formula  system  functional  remark  result
slab model of the monoclinic ZrO2 (110) surface (P21/c, free-standing, 8 cation layers)  at -1.5% biaxial strain, bare  HSE06 on r2SCAN+rVV10 geometries  not checked against measurements; the k-mesh can miss a band edge  ionisation energy (mean of both faces) 6.65 eV; electron affinity (mean of both faces) 1.48 eV; calculated band gap (counting any surface states) 5.2 eV
slab model of the orthorhombic Pca21 Hf0.5Zr0.5O2 (100) surface (free-standing, 4 cation layers)  polar axis c, Hf and Zr in alternate planes, with 2 × (O replaced by 2 F) on each face per 26 Å² cell  HSE06 on r2SCAN+rVV10 geometries  not checked against measurements; the k-mesh can miss a band edge  ionisation energy (polarization's positive face) 10.46 eV; ionisation energy (polarization's negative face) 10.52 eV; electron affinity (polarization's positive face) 4.62 eV; electron affinity (polarization's negative face) 4.68 eV; calculated band gap (counting any surface states) 5.8 eV
freestanding GaN thin film with (10-10) orientation and 6 cation layers derived from the wurtzite structure (P63mc)  2×1 cell, with 5 H2O taken up on each face per 33 Å² cell  r2SCAN+rVV10  not checked against measurements; some molecules are loosely bound and turn easily; sensitive to the arrangement of H; the k-mesh can miss a band edge  ionisation energy (mean of both faces) 7.04 eV; electron affinity (mean of both faces) 4.47 eV; calculated band gap (counting any surface states) 2.6 eV
slab model of the monoclinic HfO2 (001) surface (P21/c, free-standing, 12 cation layers)  bare  one-shot HSE06 on r2SCAN+rVV10 orbitals and geometries  not checked against measurements; the k-mesh can miss a band edge  ionisation energy (mean of both faces) 8.16 eV; electron affinity (mean of both faces) 2.77 eV; calculated band gap (counting any surface states) 5.4 eV
free-standing β-Ga2O3 (001) slab (C2/m phase) with 6 cation layers  indexed on a 12.2 × 3.0 × 5.8 Å cell, at -2% biaxial strain, bare  one-shot HSE06 on r2SCAN+rVV10 orbitals and geometries  this method missed its lab check; the k-mesh can miss a band edge  ionisation energy (from the bulk band edge, mean of both faces) 9.21 eV
a free-standing (001) film of 6 cation layers cut from anatase (I41/amd) TiO2  2×2 cell, with 1 NH3 taken up on each face per 57 Å² cell  r2SCAN+rVV10  the same calculation in HSE06 missed its lab check; sensitive to the arrangement of H; the k-mesh can miss a band edge  ionisation energy (from the bulk band edge, mean of both faces) 8.10 eV
freestanding (100)-oriented rutile SnO2 (P42/mnm) film 6 cation layers thick  at +2% biaxial strain, bare  one-shot HSE06 on r2SCAN+rVV10 orbitals and geometries  not checked against measurements; the k-mesh can miss a band edge  ionisation energy (mean of both faces) 9.08 eV
(001)-cut slab of alpha-PbO2-type GeO2 (Pbcn) with 10 cationic layers and vacuum on both sides  indexed on a 4.3 × 5.3 × 4.8 Å cell, bare  r2SCAN+rVV10  not checked against measurements; the k-mesh can miss a band edge  ionisation energy (mean of both faces) 7.92 eV; electron affinity (mean of both faces) 5.21 eV; calculated band gap (counting any surface states) 2.7 eV